Calculated properties

Formula; Space group; Case; Method; Remark; Result
monoclinic Sc₅Si₆; P2/m; Ti atom occupying a Sc lattice site (site 2 of 3), 1 in every 20 substituted; DFT (r2SCAN); -; electronic density of states near the Fermi level (within about 0.4 eV) 0.412 states/eV per atom
antifluorite dilithium sulfide; Fm3̄m; (110)-oriented surface, t_film = 4.0 Å; WC; -; computed band gap 3.48 eV
monoclinic MgSn₂; C2/m; (100)-oriented surface, t_film = 9.5 Å; BLYP; doubtful: it includes the strain energy of another functional's geometry; surface energy γ 0.15 J/m^2
Co3Si; P63/mmc; In substituting for Co, 1 in 18; DFT (r2SCAN); -; electronic density of states near the Fermi level (within about 0.4 eV) 1.078 states/eV per atom
tetragonal Pb₂CdSnTe₄; P4mm; (110)-oriented surface, t_film = 9.5 Å; DFT-PBEsol; -; valence band maximum below the vacuum level 4.12 eV
cubic KVCl₆; F4̄3m; (110)-oriented surface, t_film = 13.6 Å; hybrid DFT (HSE06); -; "average nearest-neighbor distance 2.365 Å; slab thickness d between the centres of the outermost atoms 14.05 Å; shortest interatomic distance 2.170 Å"
tetragonal Ba₂MgS₂I₂; I4/mmm; -; DFT-PBEsol; -; bulk modulus B 36 GPa
tetragonal MoAl₄; I4/m; (100)-oriented surface, t_film = 13.1 Å; TM; -; electronic density of states near the Fermi level (within about 0.2 eV) 0.508 states/eV per atom
cubic HoOH; F4̄3m; N atom occupying an O lattice site, 25% N doping; r2SCAN+SOC; -; "computed widest gap in the density of states around E_F 1.473 eV; computed highest occupied to lowest unoccupied eigenvalue gap 0.000 eV"
tetragonal CaAu₂In₂; I4/mmm; (100)-oriented surface, t_film = 4.3 Å; r2SCAN+D3(BJ)-ATM; -; electronic density of states near the Fermi level (within about 0.2 eV) 0.552 states/eV per atom
ZrAgZnSn; Pmmm; -; vdW-DF2; -; electronic density of states near the Fermi level (within about 0.4 eV) 0.381 states/eV per atom
monoclinic Rh₃Co₃Ru₂; P2/m; -; DFT (r2SCAN); -; computed band gap 0.00 eV
monoclinic Ca₂Pd₆Sb; C2/m; -; DFT (r2SCAN); -; electronic density of states near the Fermi level (within about 0.2 eV) 0.457 states/eV per atom
orthorhombic Ba₂CdS₃; Pnma; Sc atom occupying a Ba lattice site (10-fold site), 1 in every 16 substituted; PET-OMat-S (machine-learned potential); -; substitution energy E_sub 1.22 eV
monoclinic MgCd₂ZnO₄; C2/m; (010)-oriented surface, t_film = 4.7 Å; DFT-PBEsol; -; surface energy γ 1.60 J/m^2
Nb2SC MAX phase; P63/mmc; (11-20) surface, 6.5 Å film; AM05; -; E_vac − E_F 3.95 eV
monoclinic Ta₂MoS₅Se; Cm; -; r2SCAN+D3(BJ); -; volume 19.2 Å^3/atom
trigonal HgZnTe₂; P3m1; Cl atom occupying a Te lattice site (next to 4 Hg), 1 in every 16 substituted; DFT (LDA); -; substitution energy E_sub 0.02 eV
monoclinic Ca₂CuF₈; C2/m; -; DFT-PBEsol; -; computed band gap 0.15 eV
ZrTiAs2; R3m; neutral Ti vacancy, 28-atom cell; GAM; -; electronic density of states near the Fermi level (within about 0.4 eV) 0.437 states/eV per atom
BaAlSnH; P3m1; (11-20) surface, 6.9 Å film; DFT-PBEsol; doubtful; E_vac − E_F 3.92 eV
NbRhAu; I4mm; (100) surface, 8.4 Å film; r2SCAN+D3(BJ); -; electronic density of states near the Fermi level (within about 0.2 eV) 0.816 states/eV per atom
Nb2VS6; P-31m; -; HISS; -; magnetization M 0.33 μ_B/atom
tetragonal SrPdTe; I4₁md; -; DFT (r2SCAN); doubtful: the gap is so narrow that the bands may be inverted; m_h* (harmonic average over directions) 0.412 m_e